First-principles data

* Nb2YLaO8 (I-4, tetragonal): optB88-vdW (remark: doubtful) mean electron effective mass 3.18 m_e
* In2BiLaO6 (Pmn21, orthorhombic): r2SCAN-L mean electron effective mass 0.99 m_e
* ordered K0.5Li0.5CuBr2 (I222, orthorhombic): r2SCAN meta-GGA mean electron effective mass 0.56 m_e
* ordered Pb2SnMgTe3.5S0.5 (P1, triclinic): r2SCAN meta-GGA mean electron effective mass 0.25 m_e
* ZrLi2Na2S2O2 (C2/m, monoclinic): DFT (PBEsol) mean electron effective mass 1.42 m_e
* Sr2CdO3 (Immm): OFR2 mean electron effective mass 0.32 m_e
* In4Nb2VPO16 (Imm2): DFT (PBEsol) mean electron effective mass 0.91 m_e
* Cd2MgSSe2 (Immm, orthorhombic): r2SCAN meta-GGA (remark: doubtful) mean electron effective mass 0.24 m_e
* ordered In0.5Ga0.5S0.5Se0.5 (P3m1, trigonal), isolated sheet, 2 layers thick: DFT-LDA mean electron effective mass 0.17 m_e
* Se3S5 (P1): HSE06+D3(BJ) mean electron effective mass 0.63 m_e
* Cs2InBr4Cl (I4mm): r2SCAN meta-GGA mean electron effective mass 0.57 m_e
* Ta3TeI7 (P63mc): MGGAC mean electron effective mass 1.05 m_e
* AuAgCl4 (C2/c, monoclinic), isolated sheet, layer number N = 1: optB88-vdW mean electron effective mass 2.07 m_e
* ordered Hf0.8Zr0.2SSe (Cm, monoclinic): mBEEF (remark: doubtful) mean electron effective mass 0.61 m_e
* ordered HfS1.75Se0.25 (Cm, monoclinic), isolated sheet, layer number N = 1: r2SCAN+rVV10 (remark: doubtful) mean electron effective mass 0.45 m_e
* ScNa2SbSe4 (P2/m, monoclinic): SG4 (remark: doubtful) mean electron effective mass 0.21 m_e